First-principles data

## MnPd3Zn12 in P4/mmm
r²SCAN results
Fermi-level density of states: 0.31 per eV per atom

## Mg8Rh2Ir in C2/m
r²SCAN results
Fermi-level density of states: 0.31 per eV per atom

## Cs3Cu2CdBr9 in P-3m1
r2SCAN+U+rVV10 results
Fermi-level density of states: 0.28 per eV per atom

## Ba3Pt2Ga9 in Immm
r²SCAN results
Fermi-level density of states: 0.38 per eV per atom

## TiCu3Ga in Cmcm
r²SCAN results
Fermi-level density of states: 0.38 per eV per atom

## Sc4Pd2Zn5 in P2/m
r²SCAN results
Fermi-level density of states: 0.58 per eV per atom

## AuGe3Te4 in Amm2
r2SCAN+rVV10 results
Fermi-level density of states: 0.32 per eV per atom

## VMo4 in C2/m
r²SCAN results
Fermi-level density of states: 0.50 per eV per atom

## TaVAl2 in I4/mmm
r²SCAN results
Fermi-level density of states: 0.46 per eV per atom

## ZrRh2Ag in P4/mmm
r²SCAN results
Fermi-level density of states: 0.78 per eV per atom

## MgHfZrCu in P4mm
r²SCAN results
Fermi-level density of states: 0.37 per eV per atom

## Sr2Cu5Au12 in R-3m
r²SCAN results
Fermi-level density of states: 0.27 per eV per atom

## La2YFe9 in R-3m
r²SCAN results
Fermi-level density of states: 0.75 per eV per atom

## Ti2NiIr in Fm-3m
r²SCAN results
Fermi-level density of states: 0.87 per eV per atom

## Ca3Pd4Bi2As2 in P-3m1
r²SCAN results
Fermi-level density of states: 0.26 per eV per atom

## Sc3Fe2Si3 in Cmcm
r²SCAN results
Fermi-level density of states: 0.35 per eV per atom

## Zr5Al in P-62m
r²SCAN results
Fermi-level density of states: 0.71 per eV per atom

## SrSnBi4 in C2/m
r2SCAN+rVV10 results
Fermi-level density of states: 0.34 per eV per atom

## La3Cu2Sn4 in C2/m
r²SCAN results
Fermi-level density of states: 0.35 per eV per atom

## Hf4Ni2S in C2/m
r²SCAN results
Fermi-level density of states: 0.57 per eV per atom

## HfCuAu in I4mm
r²SCAN results
Fermi-level density of states: 0.32 per eV per atom

## CaZn3Ge2 in C2/m
r²SCAN results
Fermi-level density of states: 0.19 per eV per atom

## Fe4Au in I4/m
r²SCAN results
Fermi-level density of states: 0.61 per eV per atom

## Sr3Au4Zn7 in C2/m
r²SCAN results
Fermi-level density of states: 0.38 per eV per atom

## Sr2CaAu in Pnma
r²SCAN results
Fermi-level density of states: 0.84 per eV per atom

## Sc4MgZnGa2 in R-3m
r²SCAN results
Fermi-level density of states: 0.65 per eV per atom

## antiperovskite Co3InN
r²SCAN results
Fermi-level density of states: 0.31 per eV per atom

## Nb5Se4 in I4/m
r²SCAN results
Fermi-level density of states: 0.53 per eV per atom

## Zr2Au3Al in Fmmm
r²SCAN results
Fermi-level density of states: 0.52 per eV per atom

## ordered AuIn0.75Ga0.25 in P2/c
r²SCAN results
Fermi-level density of states: 0.31 per eV per atom

## VW in Imma
r²SCAN results
Fermi-level density of states: 0.83 per eV per atom

## TaVPdAu in P4mm
r²SCAN results
Fermi-level density of states: 0.40 per eV per atom